## Cu₃Ta [P4/mmm]
TM results
calculated bandgap energy: 0.0 eV

## B3As2Sb [P3m1]
B3PW91 results
calculated bandgap energy: 1.8 eV

## Al₂In₃As₅ [R3m], under 1 GPa pressure
r2SCANh results
calculated bandgap energy: 1.3 eV

## AuKBaF₆ [C2], constrained to the BaAgAuF₆ lattice
r2SCAN+D3(BJ) results
calculated bandgap energy: 1.9 eV

## RuTi₃ [Immm], constrained to the Zr₃Ru lattice
r2SCAN+D3(BJ)+SOC results
calculated bandgap energy: 0.0 eV

## AuK₅As₂ [R-3m]
DFT (r2SCAN) results
calculated bandgap energy: 1.2 eV

## Pt₂MnSc [I4/mmm], constrained to the TiMnPt₂ lattice
PBEsol+DMFT results
calculated bandgap energy: 0.0 eV

## SnGeSi₄ [P3m1], +0.8% uniaxial deformation along [0001]
SCAN results
calculated bandgap energy: 0.0 eV

## ZrHf₂N [Cmmm], -1.2% uniaxial deformation along [010]
WC results
calculated bandgap energy: 0.0 eV

## Zn₃BeTe₄ [P-43m]
WC results
calculated bandgap energy: 1.6 eV

## boron monoselenide [R-3m], constrained to the BS lattice
HSE06+D3(BJ) results
calculated bandgap energy: 2.8 eV

## Sc₂PAs [R-3m]
DFT (PBEsol) results
calculated bandgap energy: 0.0 eV

## AuMg₂Sr [Cmcm]
r2SCAN+SOC results
calculated bandgap energy: 0.0 eV

## InGa₂N₂Sb [Cm]
hybrid DFT (HSE06) results
remark: doubtful: it relaxed to a cell whose proportions differ from the given one's by over 8%
calculated bandgap energy: 0.0 eV

## BaMgPt2O6 [Amm2]
DD-r2SCANH results
calculated bandgap energy: 2.3 eV

## TiZrSe₄ [P2/m], -3% (100) biaxial strain
HSE06+D3(BJ) results
calculated bandgap energy: 0.0 eV

## NiCo₇Ti₄ [P2/m]
hybrid DFT (HSE06) results
calculated bandgap energy: 0.0 eV

## GaPdLi₂ [F-43m]
DFT (LDA) results
calculated bandgap energy: 0.0 eV

## In4N2PAs [Pm], +6.75% shear strain between [010] and [001]
MS-PBEl results
calculated bandgap energy: 0.0 eV

## IrCsS₂ [P6₃/mmc]
DD-r2SCANH results
calculated bandgap energy: 2.2 eV

## KHBr₂ [I4/mcm]
hybrid DFT (HSE06) results
calculated bandgap energy: 5.7 eV

## CaCu₂SiS₄ [I-42m]
hybrid DFT (HSE06) results
calculated bandgap energy: 3.1 eV

## InCo₂Hf [Fm-3m]
PBEsol+DMFT results
calculated bandgap energy: 0.0 eV

## Ag₄Li₄Se₃S [Cm]
M06 results
calculated bandgap energy: 2.5 eV

## Li₆AsP [P-6m2], 1/1 SL
hybrid DFT (HSE06) results
calculated bandgap energy: 1.2 eV

## Cu₄Ti₃ [I4/mmm], -0.5% uniaxial deformation along [001]
hybrid DFT (HSE06) results
calculated bandgap energy: 0.0 eV

## CdZn₂HgSSe₃ [Cm], -1.5% (001) biaxial strain
GLLB-SC results
calculated bandgap energy: 1.0 eV

## ZrPtS4 [C2/m]
rVV10 results
calculated bandgap energy: 0.4 eV

## Al₇Pd₅ [I4mm]
SG4 results
calculated bandgap energy: 0.0 eV

## AlCuPdIr [F-43m], +0.5% uniaxial deformation along [110]
GAM results
calculated bandgap energy: 0.0 eV

## Zn₂KRbF₆ [Fm-3m]
hybrid DFT (HSE06) results
calculated bandgap energy: 6.3 eV

## HgTe [P3221], +2% biaxial strain in the (11-20) plane, other dimensions held
DD-r2SCANH results
calculated bandgap energy: 1.6 eV
measured: unstrained HgTe (F-43m): band gap 0.0 eV (300 K)